{"compound": "InMnNZn₂", "space_group": "P4/mmm, #123", "system": "on the lattice of MnCo2InN", "method": "HSE06", "computed E_gap [eV]": 0.00}